DFT results

| compound | symmetry | method | volume [Å³/atom] |
|---|---|---|---|
| Au₂GeSiS₄ | #42 | PET-OMat-S (machine-learned potential) | 21.7 |
| In₂Ge₂S₇ | #227 | HSE | 20.2 |